First-principles data

Compound  System  Functional  Remark  Thermochemical onset at 0 K [eV]
gas-phase dissociative electron attachment e⁻ + ZnMe(nPr) → Zn(nPr)⁻ + CH3  -  PBE0-D3(BJ)//ωB97X-D3(BJ)  not checked against measurements  2.21
gas-phase dissociative electron attachment e⁻ + Ph → C6H4 (SMILES c1ccccc#1) + H⁻  parent molecule: phenyl radical  ωB97M-V//ωB97X-D3(BJ)  not checked against measurements  2.87
gas-phase ion-pair formation e⁻ + GaF3(OMe2) → GaF3⁻ + Me2O⁺ + e⁻  -  B2GP-PLYP-D3(BJ)//ωB97X-D3(BJ)  not checked against measurements  9.36
gas-phase dissociative ionization e⁻ + SeCl(OiPr) → Se(OiPr)⁺ + Cl + 2 e⁻  -  r²SCAN-D4//ωB97X-D3(BJ)  not checked against measurements  10.94
electron-impact fragmentation of C2H3Cl gas into the cation CH2CCl⁺ and the atomic anion H⁻  parent molecule: chloroethylene  B2GP-PLYP-D3(BJ)//ωB97X-D3(BJ)  not checked against measurements  12.15
OH⁻ formation via the gas-phase ion-pair process Ta(OH) + e → OH⁻ + Ta⁺ + e  -  B2GP-PLYP-D3(BJ)//ωB97X-D3(BJ)  not checked against measurements; spin-contaminated; an atom's spin-orbit lowering may be too small  10.57
the gas-phase ion-pair formation e⁻ + ReF5 → ReF4⁺ + F⁻ + e⁻  -  ωB97M-V//ωB97X-D3(BJ)  not checked against measurements  10.53
I-atom loss on electron ionization of gaseous BI2 (products: BI⁺ + I + 2 e⁻)  -  r²SCAN-D4//ωB97X-D3(BJ)  not checked against measurements  11.45
gas-phase electron-impact dissociative ionization e + Ru(CO)4(NH3) → Ru(CO)4⁺ + NH3 + 2e  -  r²SCAN-D4//ωB97X-D3(BJ)  not checked against measurements  8.68
gas-phase ion-pair formation e⁻ + nBuOH → CH3CH2CH2CH2O⁺ (rearranged) + H⁻ + e⁻  parent molecule: 1-butanol  r²SCAN-D4//ωB97X-D3(BJ)  not checked against measurements  9.62
gas-phase dissociative ionization e⁻ + Ti(NMe2)(OH) → Ti(OH) + NMe2⁺ + 2 e⁻  -  PBE0-D3(BJ)//ωB97X-D3(BJ)  not checked against measurements; a ground state's spin is unsure; the ion is taken intact, though it has a lower isomer  12.18
gas-phase electron-impact dissociative ionization SbHBr2 + e⁻ → Br⁺ + SbHBr + 2e⁻  -  PBE0-D3(BJ)//ωB97X-D3(BJ)  not checked against measurements  14.50
gas-phase ion-pair formation e⁻ + Ru(CO)3(thf) → Ru(CO)3⁻ + THF⁺ + e⁻  thf: tetrahydrofuran  PBE0-D3(BJ)//ωB97X-D3(BJ)  not checked against measurements  8.47
gas-phase dissociative ionization e⁻ + SiHMe → SiMe + H⁺ + 2 e⁻  -  B2GP-PLYP-D3(BJ)//ωB97X-D3(BJ)  not checked against measurements  16.70
the gas-phase dissociative electron attachment e⁻ + Ru(C6H6)(chd) → Ru(chd)⁻ + C6H6  chd: 1,3-cyclohexadiene  r²SCAN-D4//ωB97X-D3(BJ)  not checked against measurements  2.62
the gas-phase dissociative electron attachment e⁻ + WCl5(OEt) → WCl5 + OEt⁻  -  PBE0-D3(BJ)//ωB97X-D3(BJ)  not checked against measurements  1.26
gas-phase dissociative electron attachment e⁻ + LiMe → Li⁻ + CH3  -  B2GP-PLYP-D3(BJ)//ωB97X-D3(BJ)  not checked against measurements  1.49
gas-phase dissociative electron attachment e⁻ + AlMe2(OH) → AlMe(OH) + CH3⁻  -  ωB97M-V//ωB97X-D3(BJ)  not checked against measurements  3.57
gas-phase electron-impact dissociative ionization e + W(PF3)2 → W(PF3)⁺ + PF3 + 2e  -  ωB97M-V//ωB97X-D3(BJ)  not checked against measurements  8.36
gas-phase dissociative ionization e⁻ + Ge(CH2tBu)Cl3 → GeCl3 + CH2tBu⁺ (rearranged) + 2 e⁻  -  B2GP-PLYP-D3(BJ)//ωB97X-D3(BJ)  not checked against measurements  9.77
the gas-phase dissociative ionization e⁻ + AlF3(C2H4) → AlF2(C2H4) + F⁺ + 2 e⁻  -  PBE0-D3(BJ)//ωB97X-D3(BJ)  not checked against measurements  23.35
F-atom loss on electron ionization of gaseous C2F5Cl (products: CF2ClCF2⁺ + F + 2 e⁻)  parent molecule: chloropentafluoroethane  PBE0-D3(BJ)//ωB97X-D3(BJ)  -  14.07
dissociative electron attachment to gas-phase IrOF3 yielding IrF3⁻ + O  -  CCSD(T)//ωB97X-D3(BJ)  not checked against measurements; a large triples correction; a ground state's spin is unsure  1.11
electron-impact fragmentation of SeI4 gas into the cation SeI3⁺ and the atomic anion I⁻  -  PBE0-D3(BJ)//ωB97X-D3(BJ)  not checked against measurements  5.35